{"formula": "a-InGaZnO4 obtained at a quenching rate of 270 K ps⁻¹", "case": "O atom (neighbours Ga at 1.82 Å (which has 4 O), Zn at 1.95 Å (4 O), In at 2.09 Å (3 O); 2.6 Å from the defect) at an O vacancy (charge 0; the missing O was bonded to 1 In and 3 Zn; nearest metals In at 1.4 Å, Zn at 1.7 Å, Zn at 2.1 Å, Zn at 2.4 Å and Ga at 3.7 Å), broadened by 1 eV, energy scale aligned to the experimental peak of ZnO", "xc": "r2SCAN with half a core hole", "remark": "such values missed their lab check; a learned potential made the glass", "oxygen K-edge photoabsorption onset (defined by σ reaching 0.25 Mb) [eV]": 531.60, "absorption-weighted mean photon energy ⟨E⟩ at the O K edge from 528 to 548 eV [eV]": 538.86, "1st peak energy in O K-XANES (of 2 peaks) [eV]": 535.7, "O K-edge photoabsorption peak location (no. 2 of 2) [eV]": 546.3}